HfTiZrSn (P4mm) was studied in hybrid DFT (HSE06) (remark: without LO-TO splitting), where its maximum zone-center phonon frequency (no LO-TO splitting) equals 218 1/cm.
RbCO3 (R-3c) (at the lattice parameters of CsCO3) was studied in DFT (r2SCAN) (remark: without LO-TO splitting), where its maximum zone-center phonon frequency (no LO-TO splitting) equals 1426 1/cm.
Within PET-MAD-S 1.6 (machine-learned potential), CASN (P21) (remark: without LO-TO splitting) is found to have a maximum zone-center phonon frequency (no LO-TO splitting) of 902 1/cm.
Within DFT-PBEsol, BaCdTe2 (I-4m2) (remark: without LO-TO splitting) is found to have a maximum zone-center phonon frequency (no LO-TO splitting) of 143 1/cm.